Calculated properties

Task: estimate the HSE06@PBE result for a 2D sheet of Sb2OTe2 (-0.75% biaxial strain in its plane).
Answer: ionization potential 4.97 eV

Task: estimate the HSEsol result for a 2D sheet of GeSb2Se2Te2 (+2.4% biaxial strain in its plane) (remark: doubtful).
Answer: ionization potential 4.79 eV

Task: estimate the r²SCAN result for a sheet of Pb2SSe (remark: doubtful).
Answer: ionization potential 4.63 eV

Task: estimate the PW91 result for a 2D sheet of Sn2SiGeSe8 (+2.4% biaxial strain in its plane).
Answer: ionization potential 6.02 eV

Q: What does PW91 give for a 2D sheet of ZrTi2SnS8 (+1% biaxial strain in its plane)?
A: The ionization potential is 6.26 eV.

Q: What does GGA-PBEsol give for a 2D sheet of Bi2Te2Se (+2% biaxial strain in its plane)?
A: The ionization potential is 5.57 eV.

Task: estimate the r²SCAN result for a 2D sheet of WS2.
Answer: ionization potential 5.92 eV

Q: What does GGA-PBEsol give for a 2D sheet of Sb2STe2 (+1.5% biaxial strain in its plane) (remark: doubtful)?
A: The ionization potential is 5.85 eV.

Q: What does HSE06@PBE give for a 2D sheet of In2GaSb3Se9 (remark: doubtful)?
A: The ionization potential is 5.55 eV.

Task: estimate the GGA-PBE result for a 2D sheet of Bi2InSbTe6 (+1.5% biaxial strain in its plane) (remark: doubtful).
Answer: ionization potential 5.33 eV

Q: What does r²SCAN give for a 2D sheet of ZrSnSe4 (+1.5% biaxial strain in its plane)?
A: The ionization potential is 6.31 eV.

Task: estimate the vdW-DF result for a sheet of WMoS4 (+2% uniaxial strain in its plane, at right angles to a shortest lattice vector).
Answer: ionization potential 5.82 eV

Task: estimate the vdW-DF2 result for a sheet of MoSe2.
Answer: ionization potential 5.68 eV

Q: What does GGA-PBEsol give for a 2D sheet of Hf2ZrS6 (+1.5% biaxial strain in its plane)?
A: The ionization potential is 6.44 eV.

Q: What does HSE06+D3(BJ) give for a 2D sheet of PbSnI6 (+1.2% biaxial strain in its plane)?
A: The ionization potential is 6.78 eV.

Q: What does GGA-PBEsol give for a 2D sheet of ZrMo2O8 (+0.8% uniaxial strain in its plane, at right angles to a shortest lattice vector)?
A: The ionization potential is 8.82 eV.

Q: What does PBE0@PBE give for a 2D sheet of ZrSn2PtSe8 (+2.25% biaxial strain in its plane)?
A: The ionization potential is 6.72 eV.

Task: estimate the PBEsol+D3 result for a 2D sheet of NaBiCl4 (+4% biaxial strain in its plane).
Answer: ionization potential 7.43 eV

Task: estimate the r²SCAN result for a 2D sheet of GeS.
Answer: ionization potential 4.71 eV

Task: estimate the GGA-PBE result for a 2D sheet of ZrSe2.
Answer: ionization potential 5.62 eV

Q: What does r²SCAN give for a 2D sheet of In3Ga3Se2STe3 (remark: doubtful)?
A: The ionization potential is 5.13 eV.

Q: What does GGA-PBE give for a sheet of Sb2SeTe2 (+2.4% biaxial strain in its plane)?
A: The ionization potential is 5.17 eV.

Task: estimate the LDA result for a 2D sheet of Ge2SSe (+2% uniaxial strain in its plane, at right angles to a shortest lattice vector).
Answer: ionization potential 4.50 eV

Task: estimate the HSE03 result for a 2D sheet of CoC2N2S2.
Answer: ionization potential 5.79 eV